Calculated properties

PBEsol (partly with r2SCAN force constants) + T-matrix and Boltzmann transport predicts that a fluorine interstitial defect in beta-Ga₂O₃ (q = -1, defect density 1×10²⁰ cm⁻³, without phonon-carrier scattering) (remark: the same calculation in r2SCAN missed its lab check on dopants that give free carriers; the defect's scattering is probably a little low) has a mean phonon-defect scattering rate (1.5 THz) of 1.6 ns⁻¹, a mean phonon-defect scattering rate (2 THz) of 8.6 ns⁻¹, a mean phonon-defect scattering rate (3 THz) of 51 ns⁻¹, a mean phonon-defect scattering rate (4 THz) of 82 ns⁻¹ and a mean phonon-defect scattering rate (6 THz) of 90 ns⁻¹.
r2SCAN-D4//PBE0-D3(BJ) predicts that gaseous WOBr2 (remark: a ground state's spin is unsure) has an energy of the broken-symmetry singlet relative to the triplet of 5.0 kJ/mol.
HSE06-D3(BJ)//r2SCAN+rVV10 gives a neutral Ca atom on Ga's site in Ga-adatom-stabilized clean GaN(0001)-(2×2) surface (surface cell area 1.05 nm²) (remark: r2SCAN+rVV10 missed its lab check; includes a rearrangement of the surface; the dopant has lost some of that site's bonds; the polar slab has an unscreened field) a segregation energy from the fifth atomic layer to an adatom's place (negative if favourable) of -0.08 eV.
ωB97M-V//r2SCAN+rVV10 gives the reaction N-H* + SiMe2Cl2 → N-SiMe2Cl* + HCl (SiMe2Cl2 = dichlorodimethylsilane) on amorphous Si₃N₄ surface with 4.3 NH₂ nm⁻² and 4.3 NH nm⁻² (1.16 nm² surface unit cell) (remark: r2SCAN+rVV10 missed its lab check on barriers; its edge-sharing tetrahedra may be unusually reactive; one patch of a glass that a learned potential made; the slab has a lower form) an activation barrier (from the adsorbed state) of 0.64 eV and a transition-state energy (relative to the separated reactants) of -0.05 eV.
DFT (r2SCAN) gives gallium at a substitutional site complexed with a hydrogen interstitial defect in diamond-cubic Ge (at the experimental lattice parameters, charge state 0) a Bader charge of Ge (mean over 2 atoms 4.4 Å from the defect's centre) of -0.01 e.
RPBE//rev-vdW-DF2 gives the reaction Al(C2H5)3* + RuF5* → Al(C2H5)3F* + RuF4* on Al-terminated RuAl(100) (remark: a lower minimum lies just before the saddle; only an estimate, as no saddle converged; further bonds break past the saddle) an activation barrier from the separately adsorbed reactants of 0.29 eV.
r2SCAN+rVV10//rev-vdW-DF2 gives the reaction CH2CH* + O* → C2H2* + OH* on Ru(10-11) (remark: the same calculation in rev-vdW-DF2 missed its lab check) an activation barrier from the separately adsorbed reactants of 0.95 eV.
transition-state theory on rev-vdW-DF2//r2SCAN+rVV10 predicts that the reaction Si-H* + Ru(cymene)(chd) → Si-Ru(cymene)(chd·H)* (Ru(cymene)(chd) = (1,3-cyclohexadiene)(p-cymene)ruthenium) on Si(100)-(2×1) with H-Si-Si-H surface dimers (one H per dimer atom) (1.18 nm² slab cell, gas phase at 10 Pa) (remark: this method missed its lab check on sticking probabilities; a lower path may exist; crowded by its periodic images; the path runs on past a lower product; the product can fall back, so it assumes a further step that takes 1 s; the saddle covers only part of the step; with estimated vibrations) has a log10 of the net rate per site in s⁻¹, ignoring competing reactions (150 °C) of -10.0, a log10 of the net rate per site in s⁻¹, ignoring competing reactions (250 °C) of -8.6, a log10 of the net rate per site in s⁻¹, ignoring competing reactions (350 °C) of -9.2 and a log10 of the net rate per site in s⁻¹, ignoring competing reactions (450 °C) of -9.9.